Simulation summary

We ran DFT-r2SCAN on Zr substituting for Hf at the (1̄11) twin boundary in monoclinic HfO₂ (replacing Hf 0.8 Å from the boundary plane, charge state of 0, 1.32 nm² of boundary per solute) (remark: not checked against measurements) and found that its segregation energy relative to a substitutional site in bulk HfO₂ (negative = favorable segregation) is -0.05 eV.